Simulation summary

Task: estimate the harmonic transition-state theory on optB88-vdW//rev-vdW-DF2 result for the reaction Al(N(CH3)2)(CH3O)* → Al(CH3O)* + N(CH3)2* on Al-terminated D023-ZrAl3(110) (remark: the same calculation in rev-vdW-DF2 missed its lab check on barriers).
Answer: log10 of the forward rate coefficient in s⁻¹ at 200 °C 4.6, log10 of the forward rate coefficient in s⁻¹ at 300 °C 6.2, log10 of the forward rate coefficient in s⁻¹ at 400 °C 7.3 and log10 k_b (s⁻¹ per site, unit coverages) at 300 °C 6.7

Q: What does harmonic transition-state theory on RPBE//rev-vdW-DF2 give for the reaction SiH3Cl* → SiH3* + Cl* on Si-terminated Mo3Si(110) precovered with 3.0 CO per nm² (1.35 nm² cell)?
A: The log10 of the forward rate coefficient in s⁻¹ at 200 °C is 9.3, the log10 of the forward rate coefficient in s⁻¹ at 300 °C is 9.9, the log10 of the forward rate coefficient in s⁻¹ at 400 °C is 10.3, the log10 k_b (s⁻¹ per site, unit coverages) at 300 °C is 10.4 and the log₁₀ of the reaction probability per gas-surface collision at 300 °C, without blocking by the layer is -0.6.

Task: estimate the harmonic transition-state theory on r2SCAN+rVV10//rev-vdW-DF2 result for the Ir(CH2CHCH2)(CO)3* + O* → Ir(CO)3* + CH2CH(CH2)O* step on the (100) surface of Ir (remark: the same calculation in rev-vdW-DF2 missed its lab check on barriers; no saddle was found on the path).
Answer: log10 of the site-normalized forward rate constant in s⁻¹ at unit coverages, 200 °C -10.9, log10 of the site-normalized forward rate constant in s⁻¹ at unit coverages, 300 °C -6.4, log10 of the site-normalized forward rate constant in s⁻¹ at unit coverages, 400 °C -3.2 and log10 k_b (s⁻¹ per site, unit coverages) at 300 °C -8.3

Q: What does harmonic transition-state theory on rev-vdW-DF2 give for the cleavage of CH3CH2OH* into CH3CH2O* and H* on the (0001) face of ruthenium predosed with 1.9 chd per square nanometre (1.59 nm² cell, chd: 1,3-cyclohexadiene) (remark: this method missed its lab check on clean surfaces' barriers)?
A: The log10 of the forward rate coefficient in s⁻¹ at 200 °C is 9.0, the log10 of the forward rate coefficient in s⁻¹ at 300 °C is 9.7, the log10 of the forward rate coefficient in s⁻¹ at 400 °C is 10.2 and the log10 k_b (s⁻¹ per site, unit coverages) at 300 °C is 3.0.

Q: What does harmonic transition-state theory on rev-vdW-DF2 give for the reaction Ni(dmap)* → Ni* + dmap* on Ni/Si-terminated NiSi(010) (axes b < a < c) (dmap: 1-dimethylamino-2-propoxide) (remark: this method missed its lab check on barriers)?
A: The log10 of the forward rate coefficient in s⁻¹ at 200 °C is 5.6, the log10 of the forward rate coefficient in s⁻¹ at 300 °C is 6.9, the log10 of the forward rate coefficient in s⁻¹ at 400 °C is 7.7 and the log10 k_b (s⁻¹ per site, unit coverages) at 300 °C is 9.2.

Task: estimate the harmonic transition-state theory on RPBE//rev-vdW-DF2 result for the reaction Ru(acac)2* → Ru(acac)* + acac* on Al-terminated RuAl(100) precovered with 7.4 Al per nm² (1.61 nm² cell, acac: acetylacetonate).
Answer: log10 of the forward rate coefficient in s⁻¹ at 200 °C 12.4, log10 of the forward rate coefficient in s⁻¹ at 300 °C 12.7 and log10 of the forward rate coefficient in s⁻¹ at 400 °C 12.9

Q: What does harmonic transition-state theory on RPBE//rev-vdW-DF2 give for the reaction Mo(N(CH3)2)4* → Mo(N(CH3)2)3* + N(CH3)2* on Mo(321) precovered with 3.0 N(CH3)2 per nm² (1.67 nm² cell) (remark: may be too fast, as any rise to the separated fragments isn't counted; the reactant is unbound in this method, so this means little)?
A: The log10 of the forward rate coefficient in s⁻¹ at 200 °C is 9.9, the log10 of the forward rate coefficient in s⁻¹ at 300 °C is 10.5 and the log10 of the forward rate coefficient in s⁻¹ at 400 °C is 10.9.

Q: What does harmonic transition-state theory on optB88-vdW//rev-vdW-DF2 give for the reaction CH2CH* → CH2* + CH* on Co/Si-terminated CoSi2(110) (remark: the same calculation in rev-vdW-DF2 missed its lab check on barriers)?
A: The log10 of the forward rate coefficient in s⁻¹ at 200 °C is 1.3, the log10 of the forward rate coefficient in s⁻¹ at 300 °C is 3.3, the log10 of the forward rate coefficient in s⁻¹ at 400 °C is 4.7 and the log10 k_b (s⁻¹ per site, unit coverages) at 300 °C is 2.5.

Task: estimate the harmonic transition-state theory on optB88-vdW//rev-vdW-DF2 result for SiH3N(CH3)2* → SiH2N(CH3)2* + H* on Cl-precovered, Si-terminated TaSi2(10-12) (7.9 Cl/nm²) (1.53 nm² cell) (remark: the same calculation in rev-vdW-DF2 missed its lab check on clean surfaces' barriers; the surface itself rearranges; the layer rearranges into a higher form than its reference, and a lower one may exist; an adsorbed state may be short-lived; it may split as it lands; the layer has a lower arrangement that the search missed; may include a further rebuilding of the surface; may be too fast, as any rise to the separated fragments isn't counted).
Answer: log10 of the forward rate coefficient in s⁻¹ at 200 °C 12.3, log10 of the forward rate coefficient in s⁻¹ at 300 °C 12.6 and log10 of the forward rate coefficient in s⁻¹ at 400 °C 12.7

Task: estimate the harmonic transition-state theory on rev-vdW-DF2 result for the reaction SiHCl3* → SiCl3* + H* on Si-terminated tetragonal MoSi2(112) precovered with 1.8 C6H6 per nm² (1.65 nm² cell) (remark: this method missed its lab check on clean surfaces' barriers; only an estimate, as no saddle converged; may be too fast, as any rise to the separated fragments isn't counted).
Answer: log10 of the forward rate coefficient in s⁻¹ at 200 °C 7.3, log10 of the forward rate coefficient in s⁻¹ at 300 °C 8.1 and log10 of the forward rate coefficient in s⁻¹ at 400 °C 8.7

Q: What does harmonic transition-state theory on r2SCAN+rVV10//rev-vdW-DF2 give for the reaction Al(C2H5)(Cp)* → Al(C2H5)* + (Cp)* on Al/Rh-terminated RhAl(110) (remark: the same calculation in rev-vdW-DF2 missed its lab check on barriers; an adsorbate's ring lies on the surface, and has nearly left its metal)?
A: The log10 of the forward rate coefficient in s⁻¹ at 200 °C is 9.7, the log10 of the forward rate coefficient in s⁻¹ at 300 °C is 10.4 and the log10 of the forward rate coefficient in s⁻¹ at 400 °C is 10.9.

Task: estimate the harmonic transition-state theory on RPBE//rev-vdW-DF2 result for the reaction Ni(CH2CHCH2)2* → Ni(CH2CHCH2)* + CH2CHCH2* on Al-terminated NiAl(100).
Answer: log10 of the forward rate coefficient in s⁻¹ at 200 °C 13.0, log10 of the forward rate coefficient in s⁻¹ at 300 °C 13.1, log10 of the forward rate coefficient in s⁻¹ at 400 °C 13.1, log10 k_b (s⁻¹ per site, unit coverages) at 300 °C 1.6 and log10 of the reactive sticking coefficient at 300 °C 0.0

Task: estimate the harmonic transition-state theory on optB88-vdW//rev-vdW-DF2 result for the reaction CO* → C* + O* on Al/Co-terminated CoAl(110) precovered with 6.6 O per nm² (0.91 nm² cell) (remark: the same calculation in rev-vdW-DF2 missed its lab check on clean surfaces' barriers; the program warned about an electronic state).
Answer: log10 of the forward rate coefficient in s⁻¹ at 200 °C -4.0, log10 of the forward rate coefficient in s⁻¹ at 300 °C -1.2 and log10 of the forward rate coefficient in s⁻¹ at 400 °C 0.8

Q: What does harmonic transition-state theory on RPBE//rev-vdW-DF2 give for the reaction Rh(CH2CHCH2)3* → Rh(CH2CHCH2)2(CH2CHCH)* + H* on Rh(100) (remark: a bond is so stretched that an adsorbate may be little more than its pieces; it probably has a faster way to split)?
A: The log10 of the forward rate coefficient in s⁻¹ at 200 °C is 11.2, the log10 of the forward rate coefficient in s⁻¹ at 300 °C is 11.6, the log10 of the forward rate coefficient in s⁻¹ at 400 °C is 11.8 and the log10 k_b (s⁻¹ per site, unit coverages) at 300 °C is 7.5.

Task: estimate the harmonic transition-state theory on RPBE//rev-vdW-DF2 result for the reaction Si2H6* → 2 SiH3* on Co/Si-terminated CoSi(100) precovered with 0.6 iPr-dad per nm² (1.56 nm² cell, iPr-dad: 1,4-diisopropyl-1,4-diazabutadiene) (remark: it may split as it lands).
Answer: log10 of the forward rate coefficient in s⁻¹ at 200 °C 5.8, log10 of the forward rate coefficient in s⁻¹ at 300 °C 6.9 and log10 of the forward rate coefficient in s⁻¹ at 400 °C 7.7

Q: What does harmonic transition-state theory on optB88-vdW//rev-vdW-DF2 give for the reaction Al(dmap)(CH3)2* → Al(CH3)2* + dmap* on Cu(111) (dmap: 1-dimethylamino-2-propoxide) (remark: the same calculation in rev-vdW-DF2 missed its lab check on barriers; DFT didn't follow the whole path)?
A: The log10 of the forward rate coefficient in s⁻¹ at 200 °C is 1.0, the log10 of the forward rate coefficient in s⁻¹ at 300 °C is 3.1, the log10 of the forward rate coefficient in s⁻¹ at 400 °C is 4.6, the log10 k_b (s⁻¹ per site, unit coverages) at 300 °C is 9.6 and the log10 of the reactive sticking coefficient at 300 °C is -5.2.

Q: What does harmonic transition-state theory on rev-vdW-DF2 give for the reaction Al(CH3CH(CH2)CH3)(Cp)* → Al(CH3CH(CH2)CH3)* + (Cp)* on Al-terminated Ni2Al3(10-11) (remark: this method missed its lab check on barriers; no saddle, as the path falls straight to the products)?
A: The log10 of the forward rate coefficient in s⁻¹ at 200 °C is 11.3, the log10 of the forward rate coefficient in s⁻¹ at 300 °C is 11.7, the log10 of the forward rate coefficient in s⁻¹ at 400 °C is 12.0 and the log10 k_b (s⁻¹ per site, unit coverages) at 300 °C is 3.8.

Q: What does harmonic transition-state theory on RPBE//rev-vdW-DF2 give for the reaction Hf(NH3)Cp2Cl2* → Hf(NH3)Cp2Cl* + Cl* on Hf/N-terminated HfN(100) (remark: no saddle, as the path falls straight to the products)?
A: The log10 of the forward rate coefficient in s⁻¹ at 200 °C is 12.8, the log10 of the forward rate coefficient in s⁻¹ at 300 °C is 12.9, the log10 of the forward rate coefficient in s⁻¹ at 400 °C is 13.0 and the log10 k_b (s⁻¹ per site, unit coverages) at 300 °C is 4.9.

Q: What does harmonic transition-state theory on r2SCAN+rVV10//rev-vdW-DF2 give for Si(CH3)3* dissociating to Si(CH3)2* + CH3* on Al/Cu-terminated θ-CuAl2 (101) (remark: the same calculation in rev-vdW-DF2 missed its lab check on barriers)?
A: The log10 of the forward rate coefficient in s⁻¹ at 200 °C is 7.4, the log10 of the forward rate coefficient in s⁻¹ at 300 °C is 8.4, the log10 of the forward rate coefficient in s⁻¹ at 400 °C is 9.0 and the log10 k_b (s⁻¹ per site, unit coverages) at 300 °C is 8.4.

Task: estimate the harmonic transition-state theory on optB88-vdW//rev-vdW-DF2 result for the reaction Al(CH3)2Cl* → Al(CH3)Cl* + CH3* on Al/Sc-terminated Al3Sc(111) precovered with 2.5 Me-amd per nm² (2.03 nm² cell, Me-amd: N,N'-dimethylacetamidinate) (remark: the same calculation in rev-vdW-DF2 missed its lab check on clean surfaces' barriers; the layer rearranges into a higher form than its reference, and a lower one may exist; may be too fast, as any rise to the separated fragments isn't counted).
Answer: log10 of the forward rate coefficient in s⁻¹ at 200 °C 3.9, log10 of the forward rate coefficient in s⁻¹ at 300 °C 5.4, log10 of the forward rate coefficient in s⁻¹ at 400 °C 6.4 and log₁₀ of the reaction probability per gas-surface collision at 300 °C, without blocking by the layer -1.2

Task: estimate the harmonic transition-state theory on rev-vdW-DF2 result for CH3CH2I* → C2H5* + I* on Pt(111) (remark: this method missed its lab check on barriers; further bonds break past the saddle).
Answer: log10 of the forward rate coefficient in s⁻¹ at 200 °C 11.0, log10 of the forward rate coefficient in s⁻¹ at 300 °C 11.2, log10 of the forward rate coefficient in s⁻¹ at 400 °C 11.4, log10 k_b (s⁻¹ per site, unit coverages) at 300 °C 1.1 and log10 of the reactive sticking coefficient at 300 °C 0.0

Task: estimate the harmonic transition-state theory on rev-vdW-DF2 result for the surface reaction Rh(PF3)2* → Rh(PF3)* + PF3* on the (011) face of MnP-type RhSi (lattice axes ordered b < a < c) with Si termination and 12.6 preadsorbed Si per nm² (1.58 nm² cell) (remark: this method missed its lab check on clean surfaces' barriers; the barrier may be too high, as the path starts above the reactants' lowest state; the search may have missed a lower arrangement of the layer).
Answer: log10 of the forward rate coefficient in s⁻¹ at 200 °C 6.6, log10 of the forward rate coefficient in s⁻¹ at 300 °C 7.7, log10 of the forward rate coefficient in s⁻¹ at 400 °C 8.5 and log10 k_b (s⁻¹ per site, unit coverages) at 300 °C 6.6

Q: What does harmonic transition-state theory on RPBE//rev-vdW-DF2 give for Si3H8* → SiH3SiHSiH3* + H* on Ni-precovered, Si-terminated NiSi2(111) (15.6 Ni/nm²) (1.15 nm² cell) (remark: an adsorbate has partly split; it may split as it lands; the barrier may be far too high, as the path may not begin at the reactant's lowest pose)?
A: The log10 of the forward rate coefficient in s⁻¹ at 200 °C is 8.3, the log10 of the forward rate coefficient in s⁻¹ at 300 °C is 9.1 and the log10 of the forward rate coefficient in s⁻¹ at 400 °C is 9.7.

Q: What does harmonic transition-state theory on r2SCAN+rVV10//rev-vdW-DF2 give for the reaction CH3CH2C* → CH3CHC* + H* on Si/Ti-terminated C54-TiSi2(131) (axes a < b < c) (remark: the same calculation in rev-vdW-DF2 missed its lab check on barriers)?
A: The log10 of the forward rate coefficient in s⁻¹ at 200 °C is 7.3, the log10 of the forward rate coefficient in s⁻¹ at 300 °C is 8.4, the log10 of the forward rate coefficient in s⁻¹ at 400 °C is 9.1 and the log10 k_b (s⁻¹ per site, unit coverages) at 300 °C is 9.8.